Computed values

Within RPBE//rev-vdW-DF2, the reaction TiCpCl3* + H* → TiCpCl2* + HCl* on Si/Ti-terminated Ti5Si3(0001) (remark: this method puts whole depositions too far uphill; the program warned about an electronic state; an adsorbate's ring lies on the surface, and has nearly left its metal) is found to have a reaction energy for separately adsorbed reactants and products of 1.54 eV. the reaction AlI* → Al* + I* on Al/Rh-terminated RhAl(110) precovered with 8.9 O per nm² (1.01 nm² cell) was studied in harmonic transition-state theory on rev-vdW-DF2 (remark: this method missed its lab check on clean surfaces' barriers; the surface itself rearranges; may include a further rebuilding of the surface; any barrier to entering the layer is left out), where its log10 of the reactive sticking probability at 300 °C, assuming no blocking by the layer equals 0.0. Within PBEsol + Kubo-Greenwood, randomly distributed Ru_Al substitutional defects in RuAl (ruthenium aluminide) (Pm-3m) (defect site fraction 2.8/100 overall, 6% on Al sites, FM initial guess, static ions, mean over x, y and z) is found to have a residual resistivity ρ_↑ of the spin channel parallel to the initial magnetic moments of 41 uOhm cm and a spin-down residual resistivity (spin antiparallel to the initial moments) of 38 uOhm cm. Within ωB97M-V//ωB97X-D3(BJ), gaseous MoF2Cl4 (name: tetrachlorodifluoromolybdenum) (remark: not checked against measurements; unsure, as CCSD(T) disagrees) is found to have an anion VDE of 5.39 eV. Within r2SCAN+rVV10//rev-vdW-DF2, Si3H8 adsorbed on Si-terminated IrSi(011) (axes b < a < c) precovered with 4.4 PF3 per nm² (1.57 nm² surface supercell) (remark: the same calculation in rev-vdW-DF2 missed its lab check on clean surfaces; an adsorbed state may be short-lived; it may split as it lands; it binds differently on the clean surface) is found to have a change in adsorption energy relative to the clean surface (positive = weaker binding) of 0.27 eV. Within PBEsol, monoclinic (P21/c) Hf0.5Zr0.5O2 with Sr on 3.12% of the cation sites and W on 3.12% of the cation sites (stress-free, one quasi-random Hf15Zr15SrWO64 cell) (remark: not checked against measurements) is found to have a theoretical E_gap (counting any defect levels) of 2.37 eV. Within ωB97M-V//r2SCAN+rVV10, the reaction Zr* + 4 F* + 2 H2O(g) → Zr vacancy + ZrF2(OH)2(g) + 2 HF(g) at a top Zr atom (originally bonded to 6 F; already out on the surface, 6.4 Å from its lattice site) on F-terminated m-ZrO2(-111) (18.0 F nm⁻²) (restructured surface, 1.33 nm² supercell) (remark: r2SCAN+rVV10 missed its lab check on which materials etch; the surface has many rebuilt forms, and lower ones may exist; the surface is metastable, as it has a lower form) is found to have an overall reaction energy, normalized per atom removed of 3.54 eV. Within transition-state theory on PBEsol with r2SCAN+rVV10's prefactor, a single Ti adatom on monolayer WS2 under 3% of biaxial tension (remark: the same calculation in r2SCAN+rVV10 missed its lab check on barriers; a closer site of lower spin may have been missed) is found to have an adatom hop rate per path along the easy diffusion direction at 25 °C of 93 s⁻¹, an adatom hop rate per path along the easy diffusion direction at 100 °C of 14000 s⁻¹, an adatom hop rate per path along the easy diffusion direction at 250 °C of 4e+06 s⁻¹ and an adatom hop rate per path along the easy diffusion direction at 400 °C of 9.4e+07 s⁻¹.